Computed values

Compound & Theory & Remark & Log10 of an upper bound on the high-pressure rate constant in s⁻¹ (200 °C) & Log10 of an upper bound on the high-pressure rate constant in s⁻¹ (300 °C) & Log10 of an upper bound on the high-pressure rate constant in s⁻¹ (400 °C) \\
\hline
gas-phase reaction [AlMe2(vinyl)]2 → 2 AlMe2(vinyl) & a collision-limit estimate on ωB97M-V//PBE0-D3(BJ) & not checked against measurements & 8.3 & 10.3 & 11.7 \\
gas-phase reaction GaH2(NHMe) → GaH2 + NHMe & a collision-limit estimate on PBE0-D3(BJ) & not checked against measurements & -19.9 & -13.2 & -8.5 \\
gas-phase reaction AlMe2(CH2Ph) → AlMe2 + CH2Ph & a collision-limit estimate on PBE0-D3(BJ) & not checked against measurements & -12.0 & -6.5 & -2.7 \\
gas-phase reaction IrBr3 → IrBr2 + Br & a collision-limit estimate on CCSD(T)//PBE0-D3(BJ) & not checked against measurements; a ground state's spin is unsure; spin-orbit coupling is treated only roughly; the program warned about an electronic state & -3.1 & 0.1 & 2.3 \\
gas-phase reaction TiCp2Et2 → TiCp2Et + Et & a collision-limit estimate on CCSD(T)//PBE0-D3(BJ) & not checked against measurements & 1.5 & 4.9 & 7.2 \\
gas-phase reaction ZrF3 → ZrF2 + F & a collision-limit estimate on ωB97M-V//PBE0-D3(BJ) & not checked against measurements; a ground state's spin is unsure & -57.2 & -44.3 & -35.2 \\
gas-phase reaction SiF3(NMe2) → SiF3 + NMe2 & a collision-limit estimate on r²SCAN-D4//PBE0-D3(BJ) & not checked against measurements & -25.4 & -17.6 & -12.2 \\
gas-phase reaction AuMe(PMe3) → AuMe + PMe3 & a collision-limit estimate on PBE0-D3(BJ) & not checked against measurements & -4.1 & -0.3 & 2.3 \\